Task: estimate the r2SCAN+rVV10//rev-vdW-DF2 result for SiH3Cl adsorbed on Ru/Si-terminated CsCl-type RuSi(110) (remark: the same calculation in rev-vdW-DF2 missed its lab check on binding energies; some starts fell apart, so it may be short-lived).
Answer: harmonic ΔG_ads at 200 °C, 10 Pa -0.69 eV, harmonic ΔG_ads at 300 °C, 10 Pa -0.45 eV and harmonic ΔG_ads at 400 °C, 10 Pa -0.20 eV

Q: What does rev-vdW-DF2 give for atomic Cl adsorbed on Si-terminated MnP-type RhSi(011) (axes b < a < c) (remark: this method missed its lab check on binding energies)?
A: The harmonic ΔG_ads at 200 °C, 10 Pa is -2.65 eV, the harmonic ΔG_ads at 300 °C, 10 Pa is -2.45 eV and the harmonic ΔG_ads at 400 °C, 10 Pa is -2.25 eV.

Q: What does rev-vdW-DF2 give for SiO on Al/Ir-terminated IrAl(110) (remark: this method missed its lab check on binding energies; a pose that displaces a surface atom is lower)?
A: The harmonic ΔG_ads at 200 °C, 10 Pa is -1.59 eV, the harmonic ΔG_ads at 300 °C, 10 Pa is -1.36 eV and the harmonic ΔG_ads at 400 °C, 10 Pa is -1.12 eV.

Q: What does optB88-vdW//rev-vdW-DF2 give for AlBr3 adsorbed on Mo(111) (remark: the same calculation in rev-vdW-DF2 missed its lab check on binding energies; some starts fell apart, so it may be short-lived)?
A: The harmonic ΔG_ads at 200 °C, 10 Pa is -2.78 eV, the harmonic ΔG_ads at 300 °C, 10 Pa is -2.52 eV and the harmonic ΔG_ads at 400 °C, 10 Pa is -2.26 eV.

Task: estimate the r2SCAN+rVV10//rev-vdW-DF2 result for SiHCl₃ adspecies on the Si termination of NbSi₂(101̄2) (remark: the same calculation in rev-vdW-DF2 missed its lab check on binding energies; some starts fell apart, so it may be short-lived).
Answer: harmonic ΔG_ads at 200 °C, 10 Pa 0.79 eV, harmonic ΔG_ads at 300 °C, 10 Pa 1.02 eV and harmonic ΔG_ads at 400 °C, 10 Pa 1.25 eV

Task: estimate the rev-vdW-DF2 result for SiHF₃ on Si-terminated h-MoSi₂(101̄1) (remark: this method missed its lab check on binding energies).
Answer: harmonic ΔG_ads at 200 °C, 10 Pa 0.86 eV, harmonic ΔG_ads at 300 °C, 10 Pa 1.07 eV and harmonic ΔG_ads at 400 °C, 10 Pa 1.28 eV

Q: What does rev-vdW-DF2 give for SiHF3 adsorbed on Si-terminated Mo3Si(110) (remark: this method missed its lab check on binding energies)?
A: The harmonic ΔG_ads at 200 °C, 10 Pa is 0.44 eV, the harmonic ΔG_ads at 300 °C, 10 Pa is 0.69 eV and the harmonic ΔG_ads at 400 °C, 10 Pa is 0.94 eV.

Q: What does optB88-vdW//rev-vdW-DF2 give for BH₂OC(CH₃)(CHC(CH₃)(O))/Co(0001) (remark: the same calculation in rev-vdW-DF2 missed its lab check on binding energies)?
A: The harmonic ΔG_ads at 200 °C, 10 Pa is -0.09 eV, the harmonic ΔG_ads at 300 °C, 10 Pa is 0.22 eV and the harmonic ΔG_ads at 400 °C, 10 Pa is 0.52 eV.

Q: What does optB88-vdW//rev-vdW-DF2 give for IrCl(CO)₃* on Si-terminated IrSi(011) (setting with b < a < c) (remark: the same calculation in rev-vdW-DF2 missed its lab check on binding energies; some starts fell apart, so it may be short-lived)?
A: The harmonic ΔG_ads at 200 °C, 10 Pa is -1.47 eV, the harmonic ΔG_ads at 300 °C, 10 Pa is -1.18 eV and the harmonic ΔG_ads at 400 °C, 10 Pa is -0.90 eV.

Q: What does optB88-vdW//rev-vdW-DF2 give for single-atom Zn adsorbate on the Cu(111) facet (remark: the same calculation in rev-vdW-DF2 missed its lab check on binding energies)?
A: The harmonic ΔG_ads at 200 °C, 10 Pa is -0.13 eV, the harmonic ΔG_ads at 300 °C, 10 Pa is 0.06 eV and the harmonic ΔG_ads at 400 °C, 10 Pa is 0.26 eV.

Q: What does rev-vdW-DF2 give for CHF₃ on the (111) surface of rhodium (remark: this method missed its lab check on binding energies)?
A: The harmonic ΔG_ads at 200 °C, 10 Pa is 0.88 eV, the harmonic ΔG_ads at 300 °C, 10 Pa is 1.08 eV and the harmonic ΔG_ads at 400 °C, 10 Pa is 1.28 eV.

Task: estimate the r2SCAN+rVV10//rev-vdW-DF2 result for MoCl₄ adspecies on the Si termination of Mo₅Si₃(110) (remark: the same calculation in rev-vdW-DF2 missed its lab check on binding energies; a bond is so stretched that an adsorbate may be little more than its pieces; some starts fell apart, so it may be short-lived).
Answer: harmonic ΔG_ads at 200 °C, 10 Pa -2.04 eV, harmonic ΔG_ads at 300 °C, 10 Pa -1.74 eV and harmonic ΔG_ads at 400 °C, 10 Pa -1.45 eV

Task: estimate the rev-vdW-DF2 result for RuO₃ on the (101̄1) surface of ruthenium (remark: this method missed its lab check on binding energies).
Answer: harmonic ΔG_ads at 200 °C, 10 Pa -4.22 eV, harmonic ΔG_ads at 300 °C, 10 Pa -3.93 eV and harmonic ΔG_ads at 400 °C, 10 Pa -3.64 eV

Task: estimate the r2SCAN+rVV10//rev-vdW-DF2 result for MoCl5 adsorbed on Mo/N-terminated β-Mo2N(001) (remark: the same calculation in rev-vdW-DF2 missed its lab check on binding energies; may include the slab's own magnetism).
Answer: harmonic ΔG_ads at 200 °C, 10 Pa -5.99 eV, harmonic ΔG_ads at 300 °C, 10 Pa -5.69 eV and harmonic ΔG_ads at 400 °C, 10 Pa -5.38 eV

Q: What does r2SCAN+rVV10//rev-vdW-DF2 give for the Al[CH₃CH(CH₂)CH₃]2F adsorbate on the Al-terminated Al₃Ti(110) slab (remark: the same calculation in rev-vdW-DF2 missed its lab check on binding energies; some starts fell apart, so it may be short-lived)?
A: The harmonic ΔG_ads at 200 °C, 10 Pa is -0.32 eV, the harmonic ΔG_ads at 300 °C, 10 Pa is -0.03 eV and the harmonic ΔG_ads at 400 °C, 10 Pa is 0.27 eV.

Task: estimate the optB88-vdW//rev-vdW-DF2 result for Al(EtCp) adsorbed on Al/Co-terminated CoAl(110) (remark: the same calculation in rev-vdW-DF2 missed its lab check on binding energies).
Answer: harmonic ΔG_ads at 200 °C, 10 Pa -1.78 eV, harmonic ΔG_ads at 300 °C, 10 Pa -1.50 eV and harmonic ΔG_ads at 400 °C, 10 Pa -1.23 eV

Task: estimate the r2SCAN+rVV10//rev-vdW-DF2 result for Pt(CH₃)₂(CO)₂* on Si-terminated PtSi(011) (setting with b < a < c) (remark: the same calculation in rev-vdW-DF2 missed its lab check on binding energies).
Answer: harmonic ΔG_ads at 200 °C, 10 Pa -0.26 eV, harmonic ΔG_ads at 300 °C, 10 Pa 0.02 eV and harmonic ΔG_ads at 400 °C, 10 Pa 0.30 eV

Q: What does optB88-vdW//rev-vdW-DF2 give for Cl(ads) on Al-terminated gamma-TiAl(110) (remark: the same calculation in rev-vdW-DF2 missed its lab check on binding energies)?
A: The harmonic ΔG_ads at 200 °C, 10 Pa is -2.64 eV, the harmonic ΔG_ads at 300 °C, 10 Pa is -2.44 eV and the harmonic ΔG_ads at 400 °C, 10 Pa is -2.24 eV.

Q: What does optB88-vdW//rev-vdW-DF2 give for SiCl3F adsorbed on Si-terminated NiSi2(111) (remark: the same calculation in rev-vdW-DF2 missed its lab check on binding energies)?
A: The harmonic ΔG_ads at 200 °C, 10 Pa is 0.71 eV, the harmonic ΔG_ads at 300 °C, 10 Pa is 0.95 eV and the harmonic ΔG_ads at 400 °C, 10 Pa is 1.18 eV.

Q: What does r2SCAN+rVV10//rev-vdW-DF2 give for CH₃CH₂CH₂CH₃ on the (110) surface of tungsten (remark: the same calculation in rev-vdW-DF2 missed its lab check on binding energies)?
A: The harmonic ΔG_ads at 200 °C, 10 Pa is 0.52 eV, the harmonic ΔG_ads at 300 °C, 10 Pa is 0.76 eV and the harmonic ΔG_ads at 400 °C, 10 Pa is 0.98 eV.

Task: estimate the rev-vdW-DF2 result for CH₃I on the (111) surface of iridium (remark: this method missed its lab check on binding energies).
Answer: harmonic ΔG_ads at 200 °C, 10 Pa 0.09 eV, harmonic ΔG_ads at 300 °C, 10 Pa 0.31 eV and harmonic ΔG_ads at 400 °C, 10 Pa 0.53 eV

Q: What does rev-vdW-DF2 give for TaBr3 adsorbed on N-terminated ε-TaN(10-11) (remark: this method missed its lab check on binding energies)?
A: The harmonic ΔG_ads at 200 °C, 10 Pa is -4.51 eV, the harmonic ΔG_ads at 300 °C, 10 Pa is -4.20 eV and the harmonic ΔG_ads at 400 °C, 10 Pa is -3.90 eV.

Task: estimate the optB88-vdW//rev-vdW-DF2 result for AlH(CH₃)F adspecies on the Al termination of RuAl(100) (remark: the same calculation in rev-vdW-DF2 missed its lab check on binding energies).
Answer: harmonic ΔG_ads at 200 °C, 10 Pa -0.96 eV, harmonic ΔG_ads at 300 °C, 10 Pa -0.67 eV and harmonic ΔG_ads at 400 °C, 10 Pa -0.39 eV

Task: estimate the r2SCAN+rVV10//rev-vdW-DF2 result for SiH₃I adspecies on the Si termination of CoSi₂(111) (remark: the same calculation in rev-vdW-DF2 missed its lab check on binding energies).
Answer: harmonic ΔG_ads at 200 °C, 10 Pa 0.76 eV, harmonic ΔG_ads at 300 °C, 10 Pa 0.98 eV and harmonic ΔG_ads at 400 °C, 10 Pa 1.20 eV

Task: estimate the rev-vdW-DF2 result for CO adsorbed on Al/Ni-terminated NiAl(110) (remark: this method missed its lab check on binding energies).
Answer: harmonic ΔG_ads at 200 °C, 10 Pa -0.14 eV, harmonic ΔG_ads at 300 °C, 10 Pa 0.08 eV and harmonic ΔG_ads at 400 °C, 10 Pa 0.31 eV

Task: estimate the RPBE//rev-vdW-DF2 result for SiO on the Si-terminated (111) surface of C54-phase TiSi₂ (remark: the same calculation in rev-vdW-DF2 missed its lab check on binding energies).
Answer: harmonic ΔG_ads at 200 °C, 10 Pa -0.47 eV, harmonic ΔG_ads at 300 °C, 10 Pa -0.22 eV and harmonic ΔG_ads at 400 °C, 10 Pa 0.03 eV

Q: What does optB88-vdW//rev-vdW-DF2 give for CH₃ adsorbed on δ-Ni₂Si(100) (b < a < c setting) with Ni termination (remark: the same calculation in rev-vdW-DF2 missed its lab check on binding energies)?
A: The harmonic ΔG_ads at 200 °C, 10 Pa is -0.84 eV, the harmonic ΔG_ads at 300 °C, 10 Pa is -0.59 eV and the harmonic ΔG_ads at 400 °C, 10 Pa is -0.34 eV.

Q: What does optB88-vdW//rev-vdW-DF2 give for CH₂CCHCCH on Ni/Si-terminated NiSi(111) (remark: the same calculation in rev-vdW-DF2 missed its lab check on binding energies)?
A: The harmonic ΔG_ads at 200 °C, 10 Pa is -2.67 eV, the harmonic ΔG_ads at 300 °C, 10 Pa is -2.34 eV and the harmonic ΔG_ads at 400 °C, 10 Pa is -2.02 eV.

Task: estimate the rev-vdW-DF2 result for CH₃Br adspecies on the Si termination of TaSi₂(101̄2) (remark: this method missed its lab check on binding energies).
Answer: harmonic ΔG_ads at 200 °C, 10 Pa 0.68 eV, harmonic ΔG_ads at 300 °C, 10 Pa 0.89 eV and harmonic ΔG_ads at 400 °C, 10 Pa 1.11 eV

Task: estimate the rev-vdW-DF2 result for Sc(acac)3 adsorbed on Sc/Si-terminated ScSi(010) (axes c < a < b) (acac: acetylacetonate) (remark: this method missed its lab check on binding energies; the program warned about an electronic state).
Answer: harmonic ΔG_ads at 200 °C, 10 Pa -3.72 eV, harmonic ΔG_ads at 300 °C, 10 Pa -3.34 eV and harmonic ΔG_ads at 400 °C, 10 Pa -2.97 eV

Task: estimate the RPBE//rev-vdW-DF2 result for the SiH₃I adsorbate on the Si termination of TiSi(210) (axis convention b < c < a) (remark: the same calculation in rev-vdW-DF2 missed its lab check on binding energies).
Answer: harmonic ΔG_ads at 200 °C, 10 Pa 0.51 eV, harmonic ΔG_ads at 300 °C, 10 Pa 0.77 eV and harmonic ΔG_ads at 400 °C, 10 Pa 1.02 eV

Task: estimate the r2SCAN+rVV10//rev-vdW-DF2 result for AlH₂(N(CH₃)₂)* on mixed Al/Rh-terminated RhAl(110) (remark: the same calculation in rev-vdW-DF2 missed its lab check on binding energies).
Answer: harmonic ΔG_ads at 200 °C, 10 Pa -2.49 eV, harmonic ΔG_ads at 300 °C, 10 Pa -2.25 eV and harmonic ΔG_ads at 400 °C, 10 Pa -2.01 eV